crystal  symmetry  system  functional  result  experiment
Sr3TeSe2  P-3m1  -  r²SCAN+rVV10  ρ 4.67 g cm⁻³; ΔE vs. competing phases 15 meV per atom; cohesive energy per atom 4.55 eV atom⁻¹  -
potassium nitrate (KNO$_{3}$)  Pmmn  -  r²SCAN+rVV10  ρ 2.57 g cm⁻³; ΔE vs. competing phases 5 meV per atom; cohesive energy per atom 3.96 eV atom⁻¹  KNO3 (Pnma): cohesive energy 1804.1 kJ/mol (enthalpy of atomisation at 298 K); KNO3 (niter, orthorhombic, Pnma): density 2.1 g/cm³
As$_{5}$Co$_{8}$Ge$_{3}$  Pm  -  DFT (r2SCAN)  ρ 8.52 g cm⁻³; ΔE vs. competing phases -2 meV per atom; cohesive energy per atom 4.17 eV atom⁻¹; density of states at the Fermi energy 0.22 per eV per atom  -
GaAl2S4  P63/mmc  no spin  r²SCAN+rVV10  ρ 2.93 g cm⁻³; cohesive energy per atom 4.35 eV atom⁻¹  -
N$_{16}$Nb$_{3}$Ti$_{13}$  Pm$\bar{3}$m  -  DFT (r2SCAN)  ρ 6.00 g cm⁻³; ΔE vs. competing phases 44 meV per atom; cohesive energy per atom 6.69 eV atom⁻¹; density of states at the Fermi energy 0.42 per eV per atom  -
Ga$_{2}$Ni$_{7}$O$_{10}$  P2$_{1}$/m  -  r²SCAN+U  ρ 6.52 g cm⁻³; ΔE vs. competing phases 26 meV per atom  -
tungsten(VI) oxide (WO$_{3}$)  Amm2  -  DFT (LDA)  ρ 7.08 g cm⁻³; ΔE vs. competing phases 10 meV per atom  WO3 (P21/c): density 7.16 g/cm³
Cs$_{2}$N$_{4}$SnW  Imm2  -  r²SCAN+rVV10  ρ 5.05 g cm⁻³; cohesive energy per atom 4.24 eV atom⁻¹  -
FO$_{35}$Pb$_{12}$TcTi$_{11}$  Fmm2  -  HSEsol  ρ 7.88 g cm⁻³  -
η2-AlCu  -  -  DFT (r2SCAN)  ρ 5.51 g cm⁻³; ΔE vs. competing phases -13 meV per atom; cohesive energy per atom 3.99 eV atom⁻¹; density of states at the Fermi energy 0.19 per eV per atom  density 5.31 g/cm³ (η)
Ba$_{4}$OZn$_{2}$  P4/nmm  -  DFT (PBEsol)  ρ 5.34 g cm⁻³; ΔE vs. competing phases 37 meV per atom; density of states at the Fermi energy 0.62 per eV per atom  -
C$_{2}$NiRa  P4/nmm  -  r²SCAN+rVV10  ρ 5.82 g cm⁻³; ΔE vs. competing phases 32 meV per atom; cohesive energy per atom 5.54 eV atom⁻¹  -
CrB-type CoTh  -  -  DFT (r2SCAN)  ρ 11.83 g cm⁻³; ΔE vs. competing phases -55 meV per atom; cohesive energy per atom 5.50 eV atom⁻¹; density of states at the Fermi energy 0.65 per eV per atom  -
Al$_{7}$Cu$_{16}$Nd$_{6}$  Fm$\bar{3}$m  -  DFT (r2SCAN)  ρ 7.05 g cm⁻³; ΔE vs. competing phases 38 meV per atom; density of states at the Fermi energy 0.56 per eV per atom  -
PbHf2SnSe2S4  P21/c  -  r²SCAN+rVV10  ρ 6.58 g cm⁻³; ΔE vs. competing phases 25 meV per atom; cohesive energy per atom 5.05 eV atom⁻¹  -
cubic pyrochlore scandium pyrogermanate  -  -  DFT (r2SCAN)  ρ 5.19 g cm⁻³; ΔE vs. competing phases -10 meV per atom; cohesive energy per atom 5.99 eV atom⁻¹  -
Bi$_{3}$NbO$_{7}$  C222$_{1}$  -  DFT (r2SCAN)  ρ 8.44 g cm⁻³; ΔE vs. competing phases 17 meV per atom; cohesive energy per atom 4.84 eV atom⁻¹  -
Ge$_{2}$I$_{4}$PtTe$_{2}$  P$\bar{3}$m1  -  rev-vdW-DF2  ρ 6.32 g cm⁻³; ΔE vs. competing phases 33 meV per atom  -
BaSi2O5  Pnma  -  r²SCAN+rVV10  ρ 3.83 g cm⁻³; ΔE vs. competing phases -5 meV per atom; cohesive energy per atom 6.48 eV atom⁻¹  density 3.7 g/cm³ (sanbornite (β, orthorhombic))
Sb$_{4}$Sn$_{3}$  R$\bar{3}$m  -  r²SCAN+rVV10  ρ 6.87 g cm⁻³; cohesive energy per atom 3.08 eV atom⁻¹; density of states at the Fermi energy 0.347 per eV per atom  -
MoN$_{2}$Zr  Pnma  -  DFT (r2SCAN)  ρ 8.17 g cm⁻³; ΔE vs. competing phases 120 meV per atom; cohesive energy per atom 6.39 eV atom⁻¹; density of states at the Fermi energy 0.10 per eV per atom  -
Fe3C-type Pt$_{3}$Si  -  -  DFT (r2SCAN)  ρ 17.17 g cm⁻³; ΔE vs. competing phases 72 meV per atom; cohesive energy per atom 5.94 eV atom⁻¹; density of states at the Fermi energy 0.23 per eV per atom  density 17.19 g/cm³ (β, CFe3 type)
FeGa3O6  P21/m  -  r²SCAN+U  ρ 5.63 g cm⁻³; ΔE vs. competing phases 29 meV per atom  -
CoMn$_{3}$O$_{7}$Zn$_{3}$  P6$_{3}$  -  DFT (r2SCAN)  ρ 5.13 g cm⁻³; ΔE vs. competing phases 86 meV per atom; cohesive energy per atom 4.42 eV atom⁻¹  -
C$_{2}$Hf$_{2}$TaTe  P$\bar{3}$m1  -  DFT (r2SCAN)  ρ 12.44 g cm⁻³; cohesive energy per atom 7.14 eV atom⁻¹; density of states at the Fermi energy 0.329 per eV per atom  -
HfS$_{2}$Se$_{2}$Zr  P3m1  -  r²SCAN+rVV10  ρ 5.67 g cm⁻³; ΔE vs. competing phases 11 meV per atom; cohesive energy per atom 5.71 eV atom⁻¹  -
Cs3Li2ZnPSeS  Pmn21  no spin  rev-vdW-DF2  ρ 3.88 g cm⁻³  -
Ca$_{12}$H$_{4}$O$_{20}$Si$_{3}$  P4/n  -  DFT (PBEsol)  ρ 3.15 g cm⁻³  -
IrKO$_{2}$  P6$_{3}$/mmc  -  DFT (r2SCAN)  ρ 8.49 g cm⁻³; ΔE vs. competing phases 52 meV per atom; cohesive energy per atom 4.54 eV atom⁻¹  -
F$_{6}$Li$_{2}$V  C2/m  -  r²SCAN+rVV10  ρ 3.15 g cm⁻³; ΔE vs. competing phases 25 meV per atom; cohesive energy per atom 4.71 eV atom⁻¹  -
Ag$_{4}$C$_{2}$Ti$_{3}$  P$\bar{3}$m1  -  DFT (r2SCAN)  ρ 7.62 g cm⁻³; ΔE vs. competing phases 25 meV per atom; cohesive energy per atom 5.01 eV atom⁻¹; density of states at the Fermi energy 0.36 per eV per atom  -
Ni$_{5}$Ta  Cmmm  -  DFT (r2SCAN)  ρ 11.43 g cm⁻³; ΔE vs. competing phases 28 meV per atom; cohesive energy per atom 5.40 eV atom⁻¹; density of states at the Fermi energy 0.72 per eV per atom  -